{"formula": "θ-Al2O3", "case": "Si-Si pair (Si_Al–Si_Al), lowest-energy structure taken separately for each charge", "xc": "DFT-HSE06", "remark": "the pair may not be bound; not checked against measurements", "lowest principal value of the defect elastic dipole, q = +2, Fermi energy at the valence-band maximum (expansion positive) [eV]": -8.7, "intermediate principal value of the elastic dipole tensor (positive = expansive) for charge state +2, Fermi level at the VBM [eV]": -3.6, "largest eigenvalue of the defect force-dipole tensor at charge +2, with the Fermi level at the valence band edge (positive when the defect expands the lattice) [eV]": -0.4}
{"formula": "4H-SiC", "sg": "P63mc", "case": "B on C's site next to vanadium (V, which isn't a vacancy) on Si's site, in its lowest form at each charge", "xc": "DFT-r2SCAN", "remark": "the pair may not be bound; not checked against measurements", "lowest principal value of the defect elastic dipole, q = -2, Fermi energy at the valence-band maximum (expansion positive) [eV]": 12.8, "intermediate principal value of the elastic dipole tensor (positive = expansive) for charge state -2, Fermi level at the VBM [eV]": 16.1, "largest eigenvalue of the defect force-dipole tensor at charge -2, with the Fermi level at the valence band edge (positive when the defect expands the lattice) [eV]": 16.1}